First-principles data

Si, Sb-vacancy complex (SbSi–VSi), charge -2, spin 1/2, about D3d symmetry, nucleus: Si with 3 Si at 2.34 to 2.39 Å and 1 Sb at 2.82 Å, with the most spin, mean of 6 alike
functional: DD-PBE0 on HSE06 geometries
remark: probably depends on the cell's size; sensitive to the k-mesh; rough, as it's sensitive to the k-mesh; the isotropic part lacks core polarization
A<sub>iso</sub>(²⁹Si): -39.2 MHz
anisotropic part b of the silicon-29 hyperfine interaction (where A∥ = a + 2b): -5.92 MHz

4H-SiC, W interstitial defect (W<sub>i</sub>), 4H polytype, charge +1, spin 1/2, about C3v symmetry, nucleus: Si with 4 C at 1.88 to 1.89 Å, 3.67 Å from the atom with the most spin, mean of 3 alike
functional: DFT-HSE06
remark: the isotropic part lacks core polarization
A<sub>iso</sub>(²⁹Si): -14.0 MHz
anisotropic part b of the silicon-29 hyperfine interaction (where A∥ = a + 2b): -1.22 MHz

α-quartz SiO<sub>2</sub> (#154), vacancy–H complex (V<sub>Si</sub>–H<sub>i</sub>), charge 0, spin 1/2, about C1 symmetry, nucleus: Si with 4 O at 1.60 to 1.62 Å, 3.6 Å from the atom with the most spin
functional: PBEsol on HSE06 geometries
remark: the isotropic part lacks core polarization
A<sub>iso</sub>(²⁹Si): -0.02 MHz
anisotropic part b of the silicon-29 hyperfine interaction (where A∥ = a + 2b): -0.29 MHz

β-Si3N4 (P63/m), interstitial Pt, charge -1, spin 1/2, about C3h symmetry, nucleus: Si with 4 N at 1.76 to 1.78 Å, 2.58 Å from the atom with the most spin, mean of 3 alike
functional: r2SCAN on HSE06 geometries
remark: this charge is never the stable one; the isotropic part lacks core polarization
A<sub>iso</sub>(²⁹Si): 6.45 MHz
anisotropic part b of the silicon-29 hyperfine interaction (where A∥ = a + 2b): -2.93 MHz

HfSiO4 (I41/amd), N on O's site, charge +3, spin 1, about C1 symmetry, nucleus: Si with 4 O at 1.58 to 1.77 Å, 2.4 Å from the atom with the most spin
functional: DFT-HSE06
remark: this charge is never the stable one; a lower, rearranged state exists; the isotropic part lacks core polarization
A<sub>iso</sub>(²⁹Si): -20.7 MHz
anisotropic part b of the silicon-29 hyperfine interaction (where A∥ = a + 2b): -2.33 MHz

sinoite (Si<sub>2</sub>N<sub>2</sub>O), H interstitial defect (H<sub>i</sub>), charge 0, spin 1/2, about Cs symmetry, nucleus: Si with 1 O at 1.62 Å and 3 N at 1.72 to 1.73 Å, 3.32 Å from the atom with the most spin, mean of 2 alike
functional: DD-PBE0 on HSE06 geometries
remark: this charge is never the stable one; the isotropic part lacks core polarization
A<sub>iso</sub>(²⁹Si): 0.89 MHz
anisotropic part b of the silicon-29 hyperfine interaction (where A∥ = a + 2b): -0.38 MHz

zinc-blende SiGe (F-43m), interstitial C, an ordered alloy, charge -1, spin 1/2, about Cs symmetry, nucleus: Si with 4 Ge at 2.40 to 2.49 Å, 5.86 Å from the atom with the most spin
functional: DFT-HSE06
remark: the isotropic part lacks core polarization
A<sub>iso</sub>(²⁹Si): -76.0 MHz
anisotropic part b of the silicon-29 hyperfine interaction (where A∥ = a + 2b): -4.67 MHz